DFT results

[r2SCAN meta-GGA] SnSiO4 [Pmmm, No. 47]: B_0 = 246 GPa
[DFT (PBEsol)] BiSbAs2O8 [Pm, No. 6]: B_0 = 41 GPa
[PET-OMAD-S+D3(BJ) (machine-learned potential)] In4Al2Ga2S3Se5 [Pm, No. 6]: B_0 = 36 GPa
[DFT (PBE)] Hf7ZrC8 [P4/mmm]: B_0 = 239 GPa
[PET-OMat-S+D3(BJ) (machine-learned potential)] InGaSeTe [Cm, No. 8]: B_0 = 26 GPa
[DFT (PBEsol)] CdAsP [I2_12_12_1, No. 24]: B_0 = 48 GPa
[rigid-ion Morse (force field)] Mg3ZnGe4O12 [C2, No. 5]: B_0 = 62 GPa
[SevenNet-l3i5 (machine-learned potential)] Cd4TeSe3 [P-43m, No. 215]: B_0 = 41 GPa
[DFT (PBEsol)] GaAl2PAs2 [Cm, No. 8]: B_0 = 76 GPa
[GFN1-xTB (tight binding)] B4P3N [Cm]: B_0 = 187 GPa
[DFT (PBEsol)] HfZr2TiSi4 [Pm, No. 6]: B_0 = 154 GPa
[SevenNet-l3i5 (machine-learned potential)] PdNi2 [P-3m1]: B_0 = 174 GPa
[PET-OMat-S+D3(BJ) (machine-learned potential)] Ca2MoWO8 [I-4]: B_0 = 81 GPa
[PET-OMat-S (machine-learned potential)] Ti6CN5 [C2/m, No. 12]: B_0 = 269 GPa
[GFN1-xTB (tight binding)] AlInGaAs3 [Cc, No. 9]: B_0 = 54 GPa
[MACE-MPA-0 (machine-learned potential)] InGa3PSb3 [Cm, No. 8]: B_0 = 48 GPa